Computed values

r²SCAN+rVV10 gives half-Heusler NbFeSb(110) with a hexagonal BN(0001) overlayer a work of separation of 0.44 J/m², a shortest distance across of 2.24 Å and an interface dipole of -0.71 eV.